First-principles data

- MnHgGeO4 (Pnma): r2SCAN+U+rVV10 bulk modulus 130 GPa
- Nb8C (I4/mmm): r²SCAN density 8.17 g/cm³, energy above competing phases 97 meV/atom, cohesive energy 6.66 eV/atom, states at Fermi level 0.96 per eV per atom